First-principles data

## β-gallium oxide, C–Fe complex (C_O–Fe_Ga)
HSE results
metastable (+3/+4) charge transition level above the VBM: 1.08 eV
metastable (+3/+4) charge transition level below the CBM: 3.10 eV
metastable (+2/+3) charge transition level above the VBM: 2.51 eV
metastable (+2/+3) charge transition level below the CBM: 1.67 eV
metastable (+1/+2) charge transition level above the VBM: 2.33 eV
metastable (+1/+2) charge transition level below the CBM: 1.86 eV

## layered perovskite BaLa2In2O7, neutral In vacancy (V_In), In-rich conditions
r²SCAN results
formation energy without structural relaxation: 9.73 eV
change in net magnetisation: 1 μB

## GeSiF6 (Fmmm)
r2SCAN+rVV10 results
monolayer electron affinity χ: 3.48 eV
geometric thickness of one layer (without vdW radii): 2.36 Å
repeat distance per layer in the bulk: 5.02 Å
closest interlayer contact distance: 2.77 Å

## (0 0 1)-oriented lithium orthotantalate surface (P2/c), Li3TaO4 termination above Li3TaO4
r²SCAN results
Δz of surface Ta (positive away from the slab center): -0.01 Å

## Zn3BeSe4 (I-42m), Se antisite on the Zn site (Se_Zn), Wyck. 4d, x/a = 0, y/b = 0.5, z/c = 0.25
r2SCAN with HSE06 band edges results
remark: further charges may be stable
(+1/+2) charge transition level above the VBM: 0.23 eV
(+1/+2) charge transition level below the CBM: 2.75 eV
(0/+1) charge transition level above the VBM: 0.71 eV
(0/+1) charge transition level below the CBM: 2.27 eV
(-1/0) charge transition level above the VBM: 1.96 eV
(-1/0) charge transition level below the CBM: 1.02 eV

## (0 1 0)-oriented Ba(PF6)F surface (P-1), F termination above F and Ba
r²SCAN results
γ_surf: 0.37 J/m^2

## wurtz-stannite copper cadmium tin sulfide, Cd-site Li (Li_Cd), at the allowed chemical potentials that minimize its formation energy
r2SCAN with HSE06 band edges results
formation energy with the Fermi level at midgap: 0.29 eV

## BaCoSn (P4/nmm)
r2SCAN+rVV10 results
calculated VBM–CBM gap: 0.00 eV

## keutschite (AgCu2AsS4), Cu-site Mg (Mg_Cu), at the allowed chemical potentials that minimize its formation energy
r2SCAN with HSE06 band edges results
formation energy with the Fermi level at midgap: 0.75 eV

## SrAg0.733Cu0.267SF (P4/nmm), random alloy
r²SCAN results
remark: The cell didn't keep the structure that is given, since its atoms moved up to 1.4 Å from their sites, so its values are those of a distorted form
heat of formation: -2.28 eV per atom

## YMgInS4 (Imma), Y antisite on the In site (Y_In), at the allowed chemical potentials that minimize its formation energy
r2SCAN with HSE06 band edges results
formation energy with the Fermi level at midgap: 0.61 eV

## Nd7S6Cl9 (P2/c), (010) surface, ending in 2 Cl over 2 Cl and 2 Cl, from the bulk band edges
HSE results
remark: 4f levels left out
E_vac − E_VBM: 6.54 eV

## bismuth disulfide (C2/m), S vacancy (V_S), atomic position 4i: 0.42, 0, 0.47
r2SCAN+rVV10 with HSE06 band edges results
(-2/0) charge transition level above the VBM: 1.21 eV
(-2/0) charge transition level below the CBM: 0.49 eV

## (0 0 1)-oriented ZrPtZn5 surface (P4/mmm), 2 Zn termination above Pt and, on the other side, ZrZn termination above 2 Zn
r²SCAN results
mean surface energy γ: 1.43 J/m^2
isotropic part of the mean tensile surface stress: 0.9 N/m

## CsAgO (I4/mmm), interstitial Cs (Cs_i)
HSE results
(0/+1) charge transition level above the VBM: 2.62 eV
(0/+1) charge transition level below the CBM: 0.12 eV

## (0 0 1)-oriented LaY3S6 surface (P2_1/m), S termination above YS
r²SCAN results
Δz of surface S (positive away from the slab center): 0.10 Å